1. bare Co(0001), surface Co atom (bonded to 9 Co, and to Cl of the adsorbate; 0.1 Å above the adsorbate-free surface's top heavy atom; one of 6 alike) beside reacted BCl3 (split into BCl (on Co) and 2 × Cl (on Co)), coverage 1.19 per nm²: RPBE ΔSCF on r2SCAN+rVV10 geometries (remark: its lab check passed, but had no case like this; other products may be lower; about the mean of a spin-split line) Co 2p3/2 core-level shift with respect to the substrate line -0.19 eV
2. Si-terminated bare CoSi2(111) surface (outermost trilayer Si-Co-Si), surface Co atom (bonded to H and 7 Si; 0.5 Å below the adsorbate-free surface's top heavy atom) beside adsorbed atomic H, surface concentration Γ = 0.91 nm⁻²: RPBE ΔSCF on r2SCAN+rVV10 geometries (remark: its lab check passed, but had no case like this) Co 2p3/2 core-level shift with respect to the substrate line -0.14 eV